Simulation summary

amorphous HfO₂ film surface with an areal OH density of 6.7/nm², reaction [C6H6N]* + Hf(OiPr)4 → OiPr* + [C6H6N]Hf(OiPr)3 (Hf(OiPr)4 = tetraisopropoxohafnium) at a full inhibitor layer of aniline (bound by aniline + OH* → C6H6N* + H2O; 4.2 per nm²), less one molecule per cell,, 10 Pa gas pressure, 1.19 nm² cell
functional: transition-state theory on HSE06-D3(BJ)//r2SCAN+rVV10
remark: not checked against measurements; crowded by its periodic images; from a constrained structure, not a true saddle; in the adsorbed product the ligand only bridges to the surface; one patch of a glass that a learned potential made; the separated products may be too high; with estimated vibrations
log10 of the net rate per site in s⁻¹, ignoring competing reactions (150 °C): -2.8
log10 of the net rate per site in s⁻¹, ignoring competing reactions (250 °C): -3.6
log10 of the net rate per site in s⁻¹, ignoring competing reactions (350 °C): -4.1